crystal; symmetry; method; static refractive index n(0); optical dielectric constant; real refractive index (589 nm); birefringence in the long-wavelength limit; 589 nm birefringence; Abbe value
Ni₅(Se₂O₅)₂(HSeO₃)₂Cl₄; C2/c; r²SCAN+U shifted to the HSE06 gap; 1.84; 3.38; 1.88; 0.103; 0.114; 30